First-principles data

Compound; Space group; System; Theory; Average outward movement of the atoms coordinating the defect site [Å]; Largest atomic shift in the host crystal [Å]
TiTa3Mn8 intermetallic; P3m1, #156; neutral Mn vacancy (site 1 of 4), cell size N_atoms = 36; DFT (PBEsol); -0.077; 0.082